DFT results

When Zn8Au5Pt (space group I-4, no. 82) is calculated with r2SCAN meta-GGA, the density of states at the Fermi level with spin-orbit coupling is 0.29 per eV per atom.
We ran r2SCAN meta-GGA on VRb3O3S (space group P2_1/m, no. 11) and found that its electric field gradient (EFG) Vzz at vanadium nuclei is 4.61 ×10²¹ V/m², its vanadium electric field gradient (EFG) asymmetry parameter is 0.18, its absolute value of the nuclear quadrupole coupling constant of vanadium is 5.79 MHz, its highest V NQR frequency is 1.24 MHz, its electric field gradient (EFG) Vzz at sulfur nuclei is 4.04 ×10²¹ V/m² and its sulfur electric field gradient (EFG) asymmetry parameter is 0.06.
We ran r2SCAN+U+rVV10 on allochalcoselite (PbCu6O8Se2Cl5) and found that its electric field gradient (EFG) Vzz at lead nuclei is -25.2 ×10²¹ V/m² and its lead electric field gradient (EFG) asymmetry parameter is 0.23.
When ZnAu2Ca8 (space group Cm, no. 8) is calculated with r2SCAN meta-GGA, the Au 5d orbital occupancy per atom is 9.8, the occupied Au 5d band centre relative to EF is -4.90 eV, the Zn 3d orbital occupancy per atom is 10 and the occupied Zn 3d band centre relative to EF is -7.09 eV.